First-principles data

We ran r2SCAN+rVV10 on BiN2F3 (P21/m) and found that its average Bader volume of Bi is 19.2 Å^3, its average Bader volume of N is 17.6 Å^3 and its average Bader volume of F is 16.0 Å^3.